First-principles data

| formula | symmetry | case | functional | remark | result |
|---|---|---|---|---|---|
| Pd1 Pt2 Si4 | #166 | - | r2SCAN | - | DOS within ~0.2 eV of E$_F$ 0.303 states/eV per atom |
| Mn5Ga6 | Immm | (001) surface, 17.7 Å film | HSE06 | - | DOS within ~0.2 eV of E$_F$ 0.315 states/eV per atom; spin polarization near the Fermi level -31.12 %; maximum spin magnetic moment on a single atom 4.244 μB |
| Mn2 S1 Se2 | #166 | two-dimensional (2D) nanosheet, 2 ML | rVV10 | - | DOS within ~0.2 eV of E$_F$ 0.511 states/eV per atom; spin polarization near the Fermi level 19.34 %; maximum spin magnetic moment on a single atom 3.674 μB; orbital magnetic moment of the most magnetic element 0.021 μB |
| Cr1 Rh2 | - | film, in (10-10) orientation,, thickness ≈ 12 Å, Pt substituted for the outermost Rh | r2SCAN | - | DOS within ~0.2 eV of E$_F$ 0.997 states/eV per atom; spin polarization near the Fermi level 47.23 %; maximum spin magnetic moment on a single atom 3.396 μB |
| Hf1 Rh2 Y2(100) surface | #127 | 10.4 Å thick layer | v2-sregTM | - | DOS within ~0.2 eV of E$_F$ 1.002 states/eV per atom |
| Ir1 Ni3 Se8 | #164 | two-dimensional (2D) nanosheet, 3 ML | vdW-DF-cx | - | DOS within ~0.2 eV of E$_F$ 0.420 states/eV per atom |
| Nb1 Ta3 V1(100) surface | #12 | 6.6 Å thick layer | HSE12s | - | DOS within ~0.2 eV of E$_F$ 1.155 states/eV per atom |
| Co2 Fe2 Ni1 | #107 | - | r2SCAN | - | DOS within ~0.2 eV of E$_F$ 0.811 states/eV per atom; spin polarization near the Fermi level -68.94 %; maximum spin magnetic moment on a single atom 2.906 μB |
| Rh3 Ti1 Zr2 | #71 | - | SG4 | - | DOS within ~0.2 eV of E$_F$ 0.494 states/eV per atom |
| Mg1 Sc1 Y2(110) surface | #99 | 9.9 Å thick layer | PBEsol | - | DOS within ~0.2 eV of E$_F$ 1.626 states/eV per atom |
| CaTl3 | Pm-3m | (111) surface, 5.5 Å film | r²SCAN+SOC | doubtful | DOS within ~0.2 eV of E$_F$ 0.514 states/eV per atom |
| Al1 N1 V2(11-20) surface | #166 | 7.1 Å thick layer | HSE06 | - | DOS within ~0.2 eV of E$_F$ 0.511 states/eV per atom |
| Al3 Cu1 Ni2(110) surface | #123 | 6.1 Å thick layer | HSE06 | - | DOS within ~0.2 eV of E$_F$ 0.279 states/eV per atom |
| C2 Cr1 Sc2(001) surface | #12 | 22.0 Å thick layer | vdW-DF3-opt1 | - | DOS within ~0.2 eV of E$_F$ 0.645 states/eV per atom |
| C2 Ta1 Zr1(101) surface | #129 | 9.1 Å thick layer | HISS | - | DOS within ~0.2 eV of E$_F$ 0.165 states/eV per atom |
| Ag1 Bi2 Pt1(11-20) surface | #164 | 8.9 Å thick layer | LDA | - | DOS within ~0.2 eV of E$_F$ 0.499 states/eV per atom |